Formula; System; Functional; Remark; Vacuum level shift relative to the unmodified surface, referenced to the electrostatic potential deep in the slab [eV]
initially unpassivated GaAs(110) with fluorine adsorbed to an areal density of 17.7 atoms/nm²; surface area of 1.35 nm² per cell; r2SCAN+rVV10; "a rebuilt layer, which a real surface needn't reach; this method missed its lab check on level shifts"; 1.37
NH₂-functionalized reconstructed α-cristobalite SiO₂(101) after adsorbing 2.5 HCl per square nanometre; surface area of 1.63 nm² per cell; rev-vdW-DF2//r2SCAN+rVV10; the surface is metastable, as it has a lower form; 1.28
initially bare wurtzite ZnO(101̄0) with 3.0 O/nm² each replaced by 2 Br; surface area of 1.34 nm² per cell; rev-vdW-DF2//r2SCAN+rVV10; a rebuilt layer, which a real surface needn't reach; 0.29
4H-SiC(0001̄):H (one H per top C atom) following adsorption of 4.1 HF per square nanometre; surface area of 0.98 nm² per cell; r2SCAN+rVV10; "a rebuilt layer, which a real surface needn't reach; on the hexagonally stacked one of this polytype's two terraces; this method missed its lab check on level shifts"; 1.28
initially unpassivated In₀.₅Ga₀.₅As(110) with chlorine adsorbed to an areal density of 11.0 atoms/nm²; surface area of 1.46 nm² per cell; rev-vdW-DF2//r2SCAN+rVV10; "a rebuilt layer, which a real surface needn't reach; r2SCAN+rVV10 missed its lab check on level shifts; the alloy is an ordered stand-in"; 1.79
hydroxylated (111) surface of bixbyite Y₂O₃ with 3.1 bridging OH groups per nm², following adsorption of 4.1 HCl per nm²; surface area of 1.94 nm² per cell; r2SCAN+rVV10; a rebuilt layer, which a real surface needn't reach; 1.01
Ge(100)-(2×1) with each dimer capped by two Cl, one per atom, plus 0.8 adsorbed O per nm²; surface area of 1.28 nm² per cell; HSE06//r2SCAN+rVV10; "a rebuilt layer, which a real surface needn't reach; r2SCAN+rVV10 missed its lab check on level shifts"; 0.06
fluorinated (0001)-oriented α-phase Al₂O₃ with 15.3 bridging F nm⁻², loaded with 4.4 HF nm⁻²; surface area of 1.37 nm² per cell; r2SCAN+rVV10; a rebuilt layer, which a real surface needn't reach; 0.20